{"formula": "AgCuPtSn", "sg": "F-43m, no. 216", "xc": "PET-OMat-S (machine-learned potential)", "lowest optical phonon at the zone centre (negative if imaginary) [cm⁻¹]": 91.44}
{"formula": "Pb3HfTi2O9", "sg": "Cmmm, no. 65", "case": "at 3 GPa", "xc": "PBEsol", "volume [Å³/atom]": 13}
{"formula": "Mn5Sn3", "sg": "P6_3/mcm, no. 193", "xc": "PET-OMat-S (machine-learned potential)", "remark": "without LO-TO splitting", "top optical phonon [cm-1]": 261}
{"formula": "NiAs-type CrTe", "sg": "P63/mmc", "xc": "BLYP", "net moment [μB/atom]": 2.0, "measured": "saturation moment per atom = 1.25 μB"}
{"formula": "ZrW3TiC5", "sg": "R3m, no. 160", "case": "+2.4% biaxial strain parallel to (0001), zero out-of-plane strain", "xc": "PBE", "density of states within about 0.2 eV of the Fermi level [states/eV per atom]": 0.419}
{"formula": "SnSi4C5", "sg": "P3m1, no. 156", "case": "+1.5% strain applied along the [11-20] axis", "xc": "PBEsol", "static permittivity": 11}
{"formula": "Cd2Zn3S3Se2", "sg": "R3m", "xc": "PBE+D3", "mean electron mass [m_e]": 0.12}
{"formula": "Ba2TiPbO6", "sg": "Fm-3m, no. 225", "xc": "LAK", "calculated smallest direct gap [eV]": 1.645}